Simulation summary

LiTaIrAl (space group F-43m) (+3% biaxial strain in the (001) plane) was studied in r2SCAN+D3(BJ), where its lowest optical phonon at the zone centre (negative if imaginary) equals 159.2 cm⁻¹, its mean electronic relative permittivity equals 19.02 and its long-wavelength refractive index (mean over directions) equals 4.362. Within DFT (PBEsol), Cd2MgS2Te (space group Imm2) is found to have a lowest optical phonon at the zone centre (negative if imaginary) of 42.22 cm⁻¹. Within DFT (PBEsol), ilmenite-type MgGeO3 (space group R-3) (+1.5% biaxial strain in the (10-10) plane) is found to have a lowest optical phonon at the zone centre (negative if imaginary) of 190.5 cm⁻¹. Within DFT (PBEsol), ordered Cd0.2Zn0.8O (space group R3m) is found to have a lowest optical phonon at the zone centre (negative if imaginary) of 36.93 cm⁻¹. Within DFT (PBEsol), MgLaScCd (space group F-43m) is found to have a lowest optical phonon at the zone centre (negative if imaginary) of 100.5 cm⁻¹. Within r2SCAN meta-GGA, Sc2S3 (scandium(III) sulfide) (space group R-3) (pressurized to 1 GPa) is found to have a lowest optical phonon at the zone centre (negative if imaginary) of 131.4 cm⁻¹, a mean electronic relative permittivity of 7.029, a long-wavelength refractive index (mean over directions) of 2.651 and a birefringence (extraordinary less ordinary index) of -0.121. InGeCrF6 (space group P3) was studied in rVV10, where its lowest optical phonon at the zone centre (negative if imaginary) equals 53.42 cm⁻¹. Mg5Pd (space group P-62m) was studied in PET-MAD-S 1.6 (machine-learned potential), where its lowest optical phonon at the zone centre (negative if imaginary) equals 80.53 cm⁻¹.